## InGa3Se2S2 (space group P3m1), Cl substituting for S (next to 3 In), 1 in 8
DFT-LDA results
remark: doubtful: it includes the strain energy of another functional's geometry
substitutional energy: 0.6 eV